First-principles data

Compound  Symmetry  System  Method  Result
Ca3Mg4  P63/m  neutral Ca self-interstitial (Ca_i), calculated in a cell of 28 atoms  LDA  electronic density of states near the Fermi level (within about 0.4 eV) 0.750 states/eV per atom
Ag3AsS4  Pmn21  Br substituting for S (site 1 of 3), 1 in 16  HSE06  theoretical largest gap near EF 0.729 eV; theoretical energy gap between occupied and unoccupied states 0.729 eV; net spin magnetic moment per cell 1 Bohr magnetons; largest single-site spin moment (m_max) 0.178 Bohr magnetons
TaSiP (100)  P4/nmm  t_film = 5.1 Å  HSE06  electronic density of states near the Fermi level (within about 0.2 eV) 0.573 states/eV per atom
SrCaCo4GaB3  C2  -  PBEsol  theoretical energy band gap 0.00 eV